Computed values

H/Si(111) (1 ML, on-top sites), ordered monolayer of the alkene C8H8 (Si-H* + R-CH=CH2 → Si-CH2CH2R*, R = phenyl), Γ = 5.21 molecules nm⁻², 2/cell; rev-vdW-DF2 (remark: this kind of calculation missed its lab check); monolayer height, measured from the uncoated surface's highest atom to the molecules' highest atom with H omitted: 7.0 Å
pristine Ru(0001), ordered monolayer of the alkyne C14H26 (R-C≡CH → RCC* + ½ H2, R = dodecyl), Γ = 4.54 molecules nm⁻², 2/cell; rev-vdW-DF2 (remark: this kind of calculation missed its lab check); monolayer height, measured from the uncoated surface's highest atom to the molecules' highest atom with H omitted: 14.3 Å
bare TiN(100), ordered monolayer of the phosphonic acid C6H7O3P (R-PO(OH)2 → RPO3H* + ½ H2, R = phenyl), 4.48 molecules per nm², 2 per cell; rev-vdW-DF2 (remark: this kind of calculation missed its lab check); monolayer height, measured from the uncoated surface's highest atom to the molecules' highest atom with H omitted: 6.8 Å
hydroxylated α-Al2O3(0001), with 15.3 bridging OH per nm², ordered monolayer of the silanetriol C11H26O4Si (O-H* + R-Si(OH)3 → O-Si(OH)2R* + H2O, R = 11-hydroxyundecyl), 5.11 molecules per nm², 1 per cell; rev-vdW-DF2 (remark: this kind of calculation missed its lab check; the silanes aren't cross-linked); monolayer height, measured from the uncoated surface's highest atom to the molecules' highest atom with H omitted: 16.8 Å
bare Mo(110), ordered monolayer of the phosphonic acid C8H19O3P (R-PO(OH)2 → RPO3H* + ½ H2, R = octyl), 4.77 molecules per nm², 1 per cell; rev-vdW-DF2 (remark: this kind of calculation missed its lab check); monolayer height, measured from the uncoated surface's highest atom to the molecules' highest atom with H omitted: 11.6 Å
pristine W(110), ordered monolayer of the phosphonic acid C11H25O4P (R-PO(OH)2 → RPO3H* + ½ H2, R = 11-hydroxyundecyl), Γ = 4.72 molecules nm⁻², 1/cell; rev-vdW-DF2 (remark: this kind of calculation missed its lab check); monolayer height, measured from the uncoated surface's highest atom to the molecules' highest atom with H omitted: 15.6 Å
bare (001) surface of the monoclinic polymorph of WO3, ordered monolayer of the thiol C10H5F17S (R-SH → RS* + H*, R = 1H,1H,2H,2H-perfluorodecyl, H* on a surface anion), Γ = 1.84 molecules nm⁻², 1/cell; rev-vdW-DF2 (remark: this kind of calculation missed its lab check; protons moved, so the layer isn't quite the equation's product); monolayer height, measured from the uncoated surface's highest atom to the molecules' highest atom with H omitted: 7.7 Å
bare (-111) surface of the monoclinic polymorph of HfO2, ordered monolayer of the thiol C11H25NS (R-SH → RS* + H*, R = 11-aminoundecyl, H* on a surface anion), Γ = 2.29 molecules nm⁻², 1/cell; rev-vdW-DF2 (remark: this kind of calculation missed its lab check); monolayer height, measured from the uncoated surface's highest atom to the molecules' highest atom with H omitted: 7.1 Å
pristine Ta(110), ordered monolayer of the phosphonic acid C12H27O3P (R-PO(OH)2 → RPO3* + H2, R = dodecyl), Γ = 4.35 molecules nm⁻², 1/cell; rev-vdW-DF2 (remark: this kind of calculation missed its lab check); monolayer height, measured from the uncoated surface's highest atom to the molecules' highest atom with H omitted: 15.4 Å
(101) surface of α-cristobalite SiO2 with a single-silanol density of 4.9 nm⁻², ordered monolayer of the aminosilane C16H37NSi (O-H* + R-SiMe2(NMe2) → O-SiMe2R* + HNMe2, R = dodecyl), Γ = 2.45 molecules nm⁻², 2/cell; rev-vdW-DF2 (remark: this kind of calculation missed its lab check); monolayer height, measured from the uncoated surface's highest atom to the molecules' highest atom with H omitted: 9.4 Å
pristine Cu(111), ordered monolayer of the phosphonic acid C6H6F9O3P (R-PO(OH)2 → RPO3H* + ½ H2, R = 1H,1H,2H,2H-perfluorohexyl), Γ = 3.64 molecules nm⁻², 2/cell; rev-vdW-DF2 (remark: this kind of calculation missed its lab check); monolayer height, measured from the uncoated surface's highest atom to the molecules' highest atom with H omitted: 11.0 Å
H/Ge(100)-(2×1) (1 H on each dimer atom), ordered monolayer of the alkene C20H40 (Ge-H* + R-CH=CH2 → Ge-CH2CH2R*, R = octadecyl), Γ = 3.13 molecules nm⁻², 1/cell; rev-vdW-DF2 (remark: this kind of calculation missed its lab check); monolayer height, measured from the uncoated surface's highest atom to the molecules' highest atom with H omitted: 14.4 Å
bare Co(0001), ordered monolayer of the carboxylic acid C7H6O2 (R-COOH → RCOO* + ½ H2, R = phenyl), 4.76 molecules per nm², 2 per cell; rev-vdW-DF2 (remark: this kind of calculation missed its lab check); monolayer height, measured from the uncoated surface's highest atom to the molecules' highest atom with H omitted: 6.9 Å
pristine Cu2O(111), ordered monolayer of the thiol C11H25NS (R-SH → RS* + H*, R = 11-aminoundecyl, H* on a surface anion), Γ = 4.84 molecules nm⁻², 3/cell; rev-vdW-DF2 (remark: this kind of calculation missed its lab check; a non-stoichiometric surface may be more stable; the molecules pull a cation off the surface, and may etch it); monolayer height, measured from the uncoated surface's highest atom to the molecules' highest atom with H omitted: 14.3 Å
pristine Au(111), ordered monolayer of the carboxylic acid C13H26O2 (R-COOH → RCOO* + ½ H2, R = dodecyl), Γ = 5.49 molecules nm⁻², 2/cell; rev-vdW-DF2 (remark: this kind of calculation missed its lab check; without the herringbone reconstruction); monolayer height, measured from the uncoated surface's highest atom to the molecules' highest atom with H omitted: 16.1 Å
bare wurtzite ZnO(10-10), ordered monolayer of the phosphonic acid C12H27O3P (R-PO(OH)2 → RPO3H* + H*, R = dodecyl, H* on a surface anion), Γ = 2.39 molecules nm⁻², 2/cell; rev-vdW-DF2 (remark: this kind of calculation missed its lab check); monolayer height, measured from the uncoated surface's highest atom to the molecules' highest atom with H omitted: 9.3 Å
TiO2 (anatase, (101) surface, no adsorbates), ordered monolayer of the sulfonic acid C4H10O3S (R-SO3H → RSO3* + H*, R = butyl, H* on a surface anion), Γ = 3.45 molecules nm⁻², 2/cell; rev-vdW-DF2 (remark: this kind of calculation missed its lab check); monolayer height, measured from the uncoated surface's highest atom to the molecules' highest atom with H omitted: 5.9 Å
pristine Ir(111), ordered monolayer of the thiol C8H18S (R-SH → RS* + ½ H2, R = octyl), Γ = 4.49 molecules nm⁻², 2/cell; rev-vdW-DF2 (remark: this kind of calculation missed its lab check); monolayer height, measured from the uncoated surface's highest atom to the molecules' highest atom with H omitted: 10.1 Å
pristine Ag(111), ordered monolayer of the phosphonic acid C18H39O3P (R-PO(OH)2 → RPO3H* + ½ H2, R = octadecyl), Γ = 3.97 molecules nm⁻², 2/cell; rev-vdW-DF2 (remark: this kind of calculation missed its lab check); monolayer height, measured from the uncoated surface's highest atom to the molecules' highest atom with H omitted: 18.7 Å